hexagonal SrNi2H6 (space group P6/mmm)
functional: DFT (r2SCAN)
theoretical density: 4.44 g/cm^3
E_compound − E_competing phases: -54 meV/atom
E_coh per atom: 3.13 eV atom⁻¹
DOS at E_F: 0.22 per eV per atom

triclinic RbNdNb2O6 (space group P1), no spin
functional: DFT (r2SCAN)
theoretical density: 5.44 g/cm^3
DOS at E_F: 0.097 per eV per atom

monoclinic MgTiNb2 (space group Pm)
functional: DFT (r2SCAN)
theoretical density: 5.69 g/cm^3
E_compound − E_competing phases: 23 meV/atom
E_coh per atom: 4.79 eV atom⁻¹
DOS at E_F: 1.01 per eV per atom

orthorhombic Fe3Ru3Ag (space group Pmm2)
functional: DFT (r2SCAN)
theoretical density: 10.20 g/cm^3
E_compound − E_competing phases: 78 meV/atom
E_coh per atom: 5.03 eV atom⁻¹
DOS at E_F: 0.71 per eV per atom

orthorhombic CsFeMoO5 (space group P2_12_12_1)
functional: DFT (r2SCAN)
theoretical density: 3.41 g/cm^3
E_compound − E_competing phases: 60 meV/atom
E_coh per atom: 5.16 eV atom⁻¹

orthorhombic GaVO3 (space group Pna2_1)
functional: r2SCAN+U
theoretical density: 5.38 g/cm^3

SiTe2 (space group Ibam)
functional: DFT (r2SCAN)
theoretical density: 4.17 g/cm^3
E_coh per atom: 3.15 eV atom⁻¹
lab value: SiTe2 (phase not stated): density 4.39 g/cm³

orthorhombic calcium pyroarsenate (space group Imma)
functional: DFT (r2SCAN)
theoretical density: 4.75 g/cm^3
E_compound − E_competing phases: 115 meV/atom
E_coh per atom: 4.87 eV atom⁻¹

MnAlSi (space group P4/mmm)
functional: DFT (r2SCAN)
theoretical density: 5.12 g/cm^3
E_compound − E_competing phases: 99 meV/atom
E_coh per atom: 4.05 eV atom⁻¹

Sn3NbTe5 (space group P1)
functional: r2SCAN+rVV10
theoretical density: 6.59 g/cm^3
E_compound − E_competing phases: 19 meV/atom
E_coh per atom: 3.65 eV atom⁻¹
DOS at E_F: 0.27 per eV per atom

tetragonal MnCo3Al2 (space group P4/mmm)
functional: DFT (r2SCAN)
theoretical density: 6.87 g/cm^3
E_compound − E_competing phases: 28 meV/atom
E_coh per atom: 4.49 eV atom⁻¹
DOS at E_F: 0.34 per eV per atom

CaTa3O6 (space group Immm)
functional: r2SCANh
theoretical density: 9.42 g/cm^3
E_compound − E_competing phases: 18 meV/atom

rhombohedral Nb6Si (space group R-3m)
functional: DFT (r2SCAN)
theoretical density: 8.03 g/cm^3
E_compound − E_competing phases: 136 meV/atom
E_coh per atom: 6.33 eV atom⁻¹
DOS at E_F: 0.59 per eV per atom

tetragonal HfTi2N4 (space group P4_122)
functional: DFT (r2SCAN)
theoretical density: 6.73 g/cm^3
E_compound − E_competing phases: 127 meV/atom
E_coh per atom: 6.62 eV atom⁻¹

monoclinic Ru2WO7 (space group P2_1/c)
functional: r2SCAN+rVV10
theoretical density: 7.48 g/cm^3
E_compound − E_competing phases: 46 meV/atom
E_coh per atom: 5.80 eV atom⁻¹
DOS at E_F: 0.24 per eV per atom

orthorhombic Zn3VO5 (space group Pmn2_1)
functional: r2SCAN+U
theoretical density: 4.61 g/cm^3
E_compound − E_competing phases: 63 meV/atom